DFT results

Gd<sub>3</sub>Cu<sub>3</sub>Sb<sub>4</sub> (space group I-43d) by r²SCAN (remark: with a gain too small to trust) -> twist of the spin spiral 158 ° per nm, period of the spin spiral 23 Å, angle from collinear of the spiral's nearest spins that turn 71 °